- polar o-phase (Pca21) ZrO<sub>2</sub> (101) film with 6 layers of metal ions and vacuum on both sides, polar axis c, with 1 × (F⁻ added on the positive face and O replaced by F on the negative face) per 37 Å² cell: r²SCAN+rVV10 (remark: not checked against measurements) layer-averaged bond length for cation layer 1 (layer 1 at the positive polar face) 2.075 angstrom, layer-averaged bond length for cation layer 2 (layer 1 at the positive polar face) 2.166 angstrom, layer-averaged bond length for cation layer 3 (layer 1 at the positive polar face) 2.158 angstrom, layer-averaged bond length for cation layer 4 (layer 1 at the positive polar face) 2.149 angstrom, layer-averaged bond length for cation layer 5 (layer 1 at the positive polar face) 2.145 angstrom, layer-averaged bond length for cation layer 6 (layer 1 at the positive polar face) 2.058 angstrom
- free-standing (011) slab of monoclinic (P21/c) HfO<sub>2</sub> with 8 cation layers, with 3 NH3 taken up on each face per 37 Å² cell: r²SCAN+rVV10 (remark: not checked against measurements; sensitive to the arrangement of H) average nearest-neighbour bond length in cation plane 1 starting from the higher-vacuum-level face 2.144 angstrom, average nearest-neighbour bond length in cation plane 2 starting from the higher-vacuum-level face 2.133 angstrom, average nearest-neighbour bond length in cation plane 3 starting from the higher-vacuum-level face 2.124 angstrom, average nearest-neighbour bond length in cation plane 4 starting from the higher-vacuum-level face 2.124 angstrom, average nearest-neighbour bond length in cation plane 5 starting from the higher-vacuum-level face 2.124 angstrom, average nearest-neighbour bond length in cation plane 6 starting from the higher-vacuum-level face 2.122 angstrom
- free-standing (100) slab of monoclinic (P21/c) Hf<sub>0.5</sub>Zr<sub>0.5</sub>O<sub>2</sub> with 6 cation layers, Hf and Zr in alternate planes, with 1 H2O taken up on each face per 27 Å² cell: r²SCAN+rVV10 (remark: not checked against measurements) mean cation–anion bond length in cation layer 1 (numbered from the surface, average of the two faces) 2.111 angstrom, mean cation–anion bond length in cation layer 2 (numbered from the surface, average of the two faces) 2.133 angstrom, mean cation–anion bond length in cation layer 3 (numbered from the surface, average of the two faces) 2.134 angstrom